Simulation summary

single Ni adatom at a triangular-microfacet step edge (B step) on the (0001) face of Ru / transition-state theory on PBEsol (remark: the same calculation in r2SCAN+rVV10 missed its lab check on barriers) / rate per path of hopping along the step's foot (25 °C) 2400 s⁻¹ / rate per path of hopping along the step's foot (100 °C) 140000 s⁻¹ / rate per path of hopping along the step's foot (250 °C) 1.5e+07 s⁻¹ / rate per path of hopping along the step's foot (400 °C) 1.9e+08 s⁻¹
single adatom of Hf at a step of type A (square microfacet) on Ag(111) / transition-state theory on r²SCAN+rVV10 (remark: this method missed its lab check on barriers; the adatom is metastable, as it's lower once it enters or rearranges the surface) / rate per path of hopping along the step's foot (25 °C) 1.7e+06 s⁻¹ / rate per path of hopping along the step's foot (100 °C) 2.9e+07 s⁻¹ / rate per path of hopping along the step's foot (250 °C) 7.4e+08 s⁻¹ / rate per path of hopping along the step's foot (400 °C) 4.4e+09 s⁻¹
single Zr adatom at a triangular-microfacet step edge (B step) on the (0001) face of Ti / transition-state theory on r²SCAN+rVV10 with PBEsol's prefactor (remark: this method missed its lab check on barriers) / rate per path of hopping along the step's foot (25 °C) 5.9e+07 s⁻¹ / rate per path of hopping along the step's foot (100 °C) 4.8e+08 s⁻¹ / rate per path of hopping along the step's foot (250 °C) 5.1e+09 s⁻¹ / rate per path of hopping along the step's foot (400 °C) 1.9e+10 s⁻¹
Al adatom at a close-packed Au(100) step / transition-state theory on r²SCAN+rVV10 (remark: this method missed its lab check on barriers) / rate per path of hopping along the step's foot (25 °C) 61 s⁻¹ / rate per path of hopping along the step's foot (100 °C) 10000 s⁻¹ / rate per path of hopping along the step's foot (250 °C) 3.5e+06 s⁻¹ / rate per path of hopping along the step's foot (400 °C) 8.8e+07 s⁻¹
single Ti adatom at a triangular-microfacet step edge (B step) on the (111) face of Pd / transition-state theory on PBEsol (remark: the same calculation in r2SCAN+rVV10 missed its lab check on barriers; the adatom is metastable, as it's lower once it enters or rearranges the surface; the program warned about an electronic state) / rate per path of hopping along the step's foot (25 °C) 1.8e+08 s⁻¹ / rate per path of hopping along the step's foot (100 °C) 1.2e+09 s⁻¹ / rate per path of hopping along the step's foot (250 °C) 1e+10 s⁻¹ / rate per path of hopping along the step's foot (400 °C) 3.4e+10 s⁻¹
a single Pd adatom at an A step (with a square microfacet) of Rh(111) / transition-state theory on RPBE with PBEsol's prefactor (remark: the same calculation in r2SCAN+rVV10 missed its lab check on barriers) / rate per path of hopping along the step's foot (25 °C) 170000 s⁻¹ / rate per path of hopping along the step's foot (100 °C) 5.2e+06 s⁻¹ / rate per path of hopping along the step's foot (250 °C) 2.5e+08 s⁻¹ / rate per path of hopping along the step's foot (400 °C) 2.2e+09 s⁻¹
a single Sb adatom at a B step (with a triangular microfacet) of Pt(111) / transition-state theory on r²SCAN+rVV10 with PBEsol's prefactor (remark: this method missed its lab check on barriers; the slab's magnetism may be an artefact) / rate per path of hopping along the step's foot (25 °C) 100 s⁻¹ / rate per path of hopping along the step's foot (100 °C) 11000 s⁻¹ / rate per path of hopping along the step's foot (250 °C) 2.4e+06 s⁻¹ / rate per path of hopping along the step's foot (400 °C) 4.8e+07 s⁻¹
single Ni adatom at a triangular-microfacet step edge (B step) on the (0001) face of Zr / transition-state theory on RPBE with PBEsol's prefactor (remark: the same calculation in r2SCAN+rVV10 missed its lab check on barriers; the adatom is metastable, as it's lower once it enters or rearranges the surface; the program warned about an electronic state; the slab's magnetism may be an artefact; only a scale, as the barrier is under 3 kT) / rate per path of hopping along the step's foot (100 °C) 1.7e+11 s⁻¹ / rate per path of hopping along the step's foot (250 °C) 3.5e+11 s⁻¹ / rate per path of hopping along the step's foot (400 °C) 5.1e+11 s⁻¹